Co (P6₃/mmc), (0001) cleavage through a layer of substitutional Si on Co sites, 1 Si per 4 primitive in-plane unit cells (planar density 4.78 × 10¹⁴ cm⁻²), electrically neutral cell, fracture plane between layers initially 1.98 Å apart / PBEsol (remark: not checked against measurements) / relaxed work of separation (both faces together) 4.69 J/m²
sinoite (Si₂ON₂), Pt-on-Si substitution / DD-RSH-CAM / emission width at 300 K (electron capture at charge 0) 0.74 eV
titanium aluminum nitride Ti₂AlN (P6₃/mmc), J ⟂ [1̄21̄0] within the (101̄0) surface plane, single crystal, Fuchs-Sondheimer-type diffuse surfaces with p = 0 / r2SCAN + a Boltzmann size-effect model (remark: not checked against measurements; its bulk resistivity comes from a calculation that missed its lab check) / thin-film resistivity at 295 K (5 nm thick) 32.9 μΩ cm / thin-film resistivity at 295 K (10 nm thick) 28.8 μΩ cm / thin-film resistivity at 295 K (20 nm thick) 26.4 μΩ cm
gaseous Os(OH)⁺, cation of: hydroxoosmium / ωB97M-V//ωB97X-D3(BJ) / ground-state spin multiplicity 5
dysprosium oxide Dy₂O₃ (Ia3̄), Cl interstitial, using elemental reference phases for the atomic chemical potentials / rev-vdW-DF2 with HSE06 band edges (remark: a lower state may be missing; the guest may have taken a host atom's site; the guest's 4f shell is frozen; not checked against measurements) / formation energy with Fermi level in mid gap 1.54 eV / most stable charge with Fermi level in mid gap -1 e
amorphous InGaZnO_x (In/Ga/Zn molar ratio 2/1/3), In atom (bonded to 6 O; 3.05 Å from the defect) at interstitial H (charge +1; as a hydroxyl; nearest metals Ga at 2.4 Å, In at 2.6 Å, In at 2.7 Å, In at 2.8 Å and In at 3.1 Å) / r²SCAN (remark: such values missed their lab check, which had only other elements; a learned potential made the glass) / quadrupole coupling C_Q of ¹¹⁵In 218 MHz / field-gradient asymmetry η 0.71
a-InGaZnO₄, Zn atom (neighbours O at 1.94, 2.00 and 2.00 Å; H at 1.61 Å; nearest metal Ga at 2.81 Å; 1.61 Å from the defect) at an O vacancy holding one H (charge -1; as H on metal; the missing O was bonded to 1 In, 1 Ga and 1 Zn; nearest metals In at 1.6 Å, Ga at 1.7 Å, Zn at 2.5 Å, Zn at 2.7 Å and Ga at 3.7 Å) / HSE06 on r2SCAN geometries (remark: such values missed their lab check; a learned potential made the glass; metals trap two of the electrons, and in HSE06 such forms are almost never as stable as charge +1) / quadrupole coupling C_Q of ⁶⁷Zn 17.9 MHz / field-gradient asymmetry η 0.72
amorphous Ta₂O₅ with 4.7 OH per 100 Å² of surface, bis(ethylcyclopentadienyl)ruthenium adsorbed on a full inhibitor layer of bis(dimethylamino)dimethylsilane (bound by SiMe2(NMe2)2 + H* → SiC4H12N* + C2H7N; 3.1 per nm²), less one molecule per cell,, 1.27 nm² periodic slab model / transition-state theory on r2SCAN+rVV10 (remark: not checked against measurements; one patch of a glass that a learned potential made; the slab has a lower form; with estimated vibrations) / Arrhenius activation energy of molecular desorption (250 °C) 0.64 eV / log10 of the prefactor of molecular desorption in s⁻¹ (250 °C) 18.2 / log10 of the rate constant of molecular desorption in s⁻¹ (150 °C) 10.6 / log10 of the rate constant of molecular desorption in s⁻¹ (250 °C) 12.1 / log10 of the rate constant of molecular desorption in s⁻¹ (350 °C) 13.0
bare Ru(0001), reaction Hf(NMe2)4 → Hf(NMe2)3* + NMe2* (Hf(NMe2)4 = tetrakis(dimethylamido)hafnium) at a full inhibitor layer of butanethiol (bound by BuSH → C4H9S* + ½ H2; 5.7 per nm²), less one molecule per cell,, 1.57 nm² cell / optB88-vdW//r2SCAN+rVV10 (remark: not checked against measurements; from a constrained structure, not a true saddle) / transition-state energy (relative to the separated reactants) 4.19 eV / activation barrier (from the adsorbed state) 5.12 eV / shift of the transition-state energy by the inhibitor (inhibited less uninhibited surface, each at its best site) 6.75 eV
gas-phase reaction BiH2(NH2) → BiH2 + NH2 / ωB97M-V//PBE0-D3(BJ) (remark: not checked against measurements) / bond dissociation enthalpy at 298 K 212.5 kJ/mol / Gibbs energy of reaction at 298 K and 1 bar 170 kJ/mol / Gibbs energy of reaction at 500 K and 1 bar 141 kJ/mol / Gibbs energy of reaction at 700 K and 1 bar 113 kJ/mol
freestanding (011)-oriented HfO₂ thin film 7 cation layers thick, cut from the ferroelectric orthorhombic Pca2_1 phase, c as the polar axis, unpassivated / LDA on r2SCAN+rVV10 geometries (remark: not checked against measurements; it may have no barrier to the lower form; only metastable) / vacuum level at the polarization's positive face minus that at its negative face -1.86 eV
freestanding ZrO₂ membrane with (011) faces and 8 cation layers, derived from the antipolar orthorhombic Pbca polymorph, indexing cell 10.1 Å × 5.3 Å × 5.1 Å, H₂O uptake of 3 per 74 Å² per side / r2SCAN+rVV10 (remark: not checked against measurements; sensitive to the arrangement of H; the k-mesh can miss a band edge) / electron affinity (from the bulk band edge, face with the higher vacuum level) 2.41 eV / electron affinity (from the bulk band edge, face with the lower vacuum level) 2.39 eV
aqueous cleavage of the Si-O bond of Si(SiH3)3-OH (a cluster model of silicon) by HF2⁻, 3 additional explicit water molecules, 1 M etchant, associative mechanism / PBE0-D3(BJ)/SMD//B3LYP-D4 (remark: this method missed its lab check; in ωB97M-V/SMD it lies below a neighboring minimum, so is no barrier from that side) / Gibbs energy of the second transition state relative to the separated reactants (Si-O breaks and H transfer, 25 °C) 43.8 kJ/mol
pristine molybdenum (110) substrate, Cl atom (bonded to 3 Mo of the surface) of the adsorbed product of the step TiCl4 → TiCl3* + Cl*, coverage = 0.89/nm2 / PBEsol ΔSCF on r2SCAN+rVV10 geometries (remark: not checked against measurements; the product may have lower forms) / core-level Cl 2p3/2 binding-energy shift (relative to Cl bonded to Ti in gaseous TiCl4, after adding the adsorbate-free surface's work function) -1.85 eV
titanium aluminum carbide Ti₂AlC (P6₃/mmc), Ag-on-Al substitution / RPBE on r2SCAN geometries (remark: not checked against measurements) / solution energy (against bulk Ag and bulk Al) 1.27 eV
Ti(NMe2)4 adsorbed on bare bixbyite Y2O3(111), coverage 0.52 per nm², intact / ωB97M-V//r2SCAN+rVV10 (remark: not checked against measurements) / adsorption energy (negative if bound) -2.88 eV